DFT results

formula  space group  theory  remark  energy of mixing from BiTeI and SbTeI in the P3m1 structure [meV/atom]
BiSb3Te4I4  P3m1  MS1  doubtful: it includes the strain energy of another functional's geometry  0.414